{"compound": "WO2(C4H3O5)(OH)²⁻ ion in water solution", "system": "distorted octahedral, singlet, ligand bound by 1 alcohol O and 2 carboxyl O; ligand, in any protonation state: L-malate", "method": "ωB97M-V/SMD//B3LYP-D4 with no outer waters", "HOMO energy [eV]": -9.624, "LUMO energy (may be a diffuse state) [eV]": 0.963, "continuum solvation energy [kJ/mol]": -775.0, "dipole moment (about the center of mass) [D]": 3.88}
{"compound": "TiCl5(H2O)²⁻ ion in water solution", "system": "octahedral, one unpaired electron", "method": "ωB97M-V/SMD//B3LYP-D4 with no outer waters", "HOMO energy [eV]": -7.888, "LUMO energy (may be a diffuse state) [eV]": 0.627, "continuum solvation energy [kJ/mol]": -720.7, "dipole moment (about the center of mass) [D]": 7.91}
{"compound": "aqueous [RuO(C3H2O4)(H2O)3]", "system": "octahedral, triplet, ligand bound by 2 carboxyl O; ligand, in any protonation state: malonate", "method": "ωB97M-V/SMD//B3LYP-D4 with no outer waters", "HOMO energy [eV]": -9.246, "LUMO energy (may be a diffuse state) [eV]": -0.362, "continuum solvation energy [kJ/mol]": -260.1, "dipole moment [D]": 21.18}
{"compound": "[Bi(C2O4)2(H2O)3]⁻ in aqueous solution", "system": "distorted pentagonal bipyramidal, singlet, ligand bound by 4 carboxyl O; ligand, in any protonation state: oxalate", "method": "ωB97M-V/SMD//B3LYP-D4 with no outer waters", "HOMO energy [eV]": -9.812, "LUMO energy (may be a diffuse state) [eV]": 0.659, "continuum solvation energy [kJ/mol]": -461.3, "dipole moment (about the center of mass) [D]": 29.76}
{"compound": "[WOF4(H2O)]⁻ in aqueous solution", "system": "distorted octahedral geometry, doublet spin state", "method": "ωB97M-V/SMD//B3LYP-D4 with no outer waters", "HOMO energy [eV]": -7.408, "LUMO energy (may be a diffuse state) [eV]": 0.905, "continuum solvation energy [kJ/mol]": -274.1, "dipole moment (about the center of mass) [D]": 6.27}
{"compound": "[Fe(C6H6NO6)(H2O)2] in water", "system": "distorted octahedral, sextet, ligand bound by 1 amine N and 3 carboxyl O; ligand, in any protonation state: nitrilotriacetate", "method": "ωB97M-V/SMD//B3LYP-D4 with no outer waters", "HOMO energy [eV]": -9.860, "LUMO energy (may be a diffuse state) [eV]": -1.233, "continuum solvation energy [kJ/mol]": -238.7, "dipole moment [D]": 13.49}
{"compound": "[Cd(C6H4O2)(OH)(H2O)]⁻ in aqueous solution", "system": "roughly tetrahedral, singlet, ligand bound by 2 phenolic O; ligand, in any protonation state: catecholate", "method": "ωB97M-V/SMD//B3LYP-D4 with no outer waters", "HOMO energy [eV]": -7.117, "LUMO energy (may be a diffuse state) [eV]": 0.594, "continuum solvation energy [kJ/mol]": -259.7, "dipole moment (about the center of mass) [D]": 1.96}
{"compound": "monocation [Co(C2H4NO2)2(H2O)2]⁺ in water solution", "system": "octahedral, singlet, ligand bound by 2 amine N and 2 carboxyl O; ligand, in any protonation state: glycinate", "method": "ωB97M-V/SMD//B3LYP-D4 with no outer waters", "HOMO energy [eV]": -10.535, "LUMO energy (may be a diffuse state) [eV]": -0.120, "continuum solvation energy [kJ/mol]": -451.4, "dipole moment (about the center of mass) [D]": 21.34}
{"compound": "monocation [Sn(C6H5O2)(H2O)2]⁺ in water solution", "system": "distorted seesaw, singlet, ligand bound by 1 phenolic O and 1 phenolic OH, protonated at coordinated phenolic O; ligand, in any protonation state: catecholate", "method": "ωB97M-V/SMD//B3LYP-D4 with no outer waters", "HOMO energy [eV]": -8.183, "LUMO energy (may be a diffuse state) [eV]": 0.478, "continuum solvation energy [kJ/mol]": -314.0, "dipole moment (about the center of mass) [D]": 12.58}
{"compound": "monocation [Bi(C5H7O2)(OH)(H2O)2]⁺ in water solution", "system": "roughly square pyramidal, singlet, ligand bound by 2 carbonyl O; ligand, in any protonation state: acetylacetonate", "method": "ωB97M-V/SMD//B3LYP-D4 with no outer waters", "HOMO energy [eV]": -9.193, "LUMO energy (may be a diffuse state) [eV]": 0.371, "continuum solvation energy [kJ/mol]": -298.7, "dipole moment (about the center of mass) [D]": 4.22}
{"compound": "aqueous [Mg(C4H3O6)(H2O)4]⁻", "system": "octahedral, singlet, ligand bound by 1 alcohol O and 1 alcohol OH, protonated at coordinated alcohol O; ligand, in any protonation state: L-tartrate", "method": "ωB97M-V/SMD//B3LYP-D4 with no outer waters", "HOMO energy [eV]": -8.639, "LUMO energy (may be a diffuse state) [eV]": 0.564, "continuum solvation energy [kJ/mol]": -563.5, "dipole moment (about the center of mass) [D]": 32.28}
{"compound": "aqueous [Ca(C2O4)(OH)(H2O)6]⁻", "system": "distorted dodecahedral, singlet, ligand bound by 1 carboxyl O; ligand, in any protonation state: oxalate", "method": "ωB97M-V/SMD//B3LYP-D4 with no outer waters", "HOMO energy [eV]": -9.203, "LUMO energy (may be a diffuse state) [eV]": 0.586, "continuum solvation energy [kJ/mol]": -393.2, "dipole moment (about the center of mass) [D]": 23.12}